DFT results

* MoNb2Ta in Immm, orthorhombic: r²SCAN+SOC electronic density of states near the Fermi level (within about 0.2 eV) 0.906 states/eV per atom, avg. Fermi velocity v_F 4.689 10⁵ m/s
* GaAu3Sb2 in I4/mmm, tetragonal, using the Au3InSb2 cell parameters: SG4 electronic density of states near the Fermi level (within about 0.2 eV) 0.420 states/eV per atom
* WRuO5 in Amm2, orthorhombic: DFT-HSE06 electronic density of states near the Fermi level (within about 0.2 eV) 0.167 states/eV per atom
* CuPt2Sc in I4/mmm, tetragonal: AM05 electronic density of states near the Fermi level (within about 0.2 eV) 0.344 states/eV per atom, avg. Fermi velocity v_F 6.189 10⁵ m/s